{"compound": "Sr5Pt6Ga6", "space_group": "Im-3m", "system": "(100) surface", "method": "r2SCAN meta-GGA", "E_surf [J m⁻²]": 0.94}
{"compound": "(211) L12 PtAu3 surface", "method": "r2SCAN meta-GGA", "E_surf [J m⁻²]": 1.23}